{"compound": "H_i near the a-La2O3/a-SiO2 interface", "system": "site in a-La2O3 at 1.8 Å from interface no. 2, bound to 1 O in the +1 state and to 3 La in the -1 state", "method": "TASK", "remark": "one site in one model; a metastable level in HSE06; includes a wider rearrangement of the stack; the H stays a proton, with its electrons on the stack's own atoms; not converged with the cell's size; the same calculation in HSE06 missed its lab check", "transition level above valence band of amorphous La2O3 (+1/0) [eV]": 3.64}